Simulation summary

GGA-PBE predicts that a freestanding sheet of vanadium oxide V₂O₅ has a lattice parameter a of 3.586 Å, a unit-cell parameter b of 11.29 Å, an average nearest-neighbor distance of 1.700 Å, an out-of-plane distance between the outermost atoms of 4.479 Å, a minimum first-shell coordination distance d_min of O of 1.578 Å and a longest O bond length in the first coordination shell of 2.019 Å. DFT-LDA gives the titanium nickel silicide TiNiSi₂ (space group P4/mmm, tetragonal) (uniaxial strain ∥ [001]: +2.4%, transverse dimensions constant) a DOS within ~0.2 eV of E_F of 0.488 states/eV per atom, a mean Fermi velocity ⟨v_F⟩ of 4.198 10⁵ m/s, a strain energy E_s of 6.099 meV per atom and a longitudinal stress in uniaxial tension (+) or compression (−) of 6.606 GPa. GGA-PBE gives Hf4AlN3 (space group P63/mmc) a V/N of 13.8 Å³/atom. GGA-PBEsol predicts that the Co-Pd-Pt-Cu compound Co₂PdPtCu₄ (space group P4mm, tetragonal) (under 15 GPa pressure) has a total magnetic moment per atom of 0.46 μB per atom. GGA-PBEsol gives C15 CaPd2 (space group Fd-3m) a DOS within ~0.2 eV of E_F of 0.570 states/eV per atom, a G_H of 44.23 GPa, an E_Hill of 116.9 GPa, a C11 of 153.8 GPa, a C12 of 87.06 GPa and a C44 of 53.44 GPa. rev-vdW-DF2 gives CaYNH₂ (space group P6̄m2, hexagonal) an enthalpy of formation of -0.38 eV per atom. GGA-PBEsol predicts that the niobium titanium vanadium selenide Nb₂TiVSe₈ (space group C2/m, monoclinic) ((001) in-plane biaxial strain of +0.75%) has a total magnetic moment per atom of 0.18 μB per atom. MACE-MPA-0 (machine-learned potential) predicts that WGeSi (space group P4mm, tetragonal) has a G_H of 155.7 GPa, an E_Hill of 379.3 GPa, a C11 of 408.7 GPa, a C12 of 159.3 GPa, a C13 of 118.1 GPa and a C33 of 408.7 GPa.